Simulation summary

When Sr2Sn (space group Fm-3m) is calculated with DFT (PBEsol), the formation energy is -0.61 eV per atom. We ran SCAN on NaSbSe3 (space group C2/m) (remark: doubtful: it includes the strain energy of another functional's geometry) and found that its formation energy is -0.44 eV per atom. We ran r2SCAN meta-GGA on K2SnBrI3 (space group Immm) and found that its formation energy is -1.35 eV per atom. We ran SOGGA11 on AgCuZnSiSe4 (space group I-4) and found that its formation energy is -0.24 eV per atom. We ran SevenNet-0 (machine-learned potential) on Rb4MgP2 (space group R-3m) and found that its formation energy is -0.31 eV per atom. We ran r2SCAN meta-GGA on K2NaBr3 (space group Immm) and found that its formation energy is -2.00 eV per atom. When BeHg4Se5 (space group I-4) is calculated with DFT-LDA (remark: doubtful: it includes the strain energy of another functional's geometry), the formation energy is -0.31 eV per atom. We ran DFT-LDA on V6RhSi (space group Pm-3) and found that its formation energy is -0.41 eV per atom.